| formula | case | functional | remark | F 1s core-level binding energy (CLBE, Fermi-level reference, aligned to one measured peak) [eV] |
|---|---|---|---|---|
| Rh(111) (clean surface) | F atom (bonded to C; one of 6 alike) of intact adsorbed hexafluoroacetylacetone (enol), areal coverage of 1.01 per square nanometer | PBEsol ΔSCF on r²SCAN+rVV10 geometries | its lab check passed, but had no case like this | 686.86 |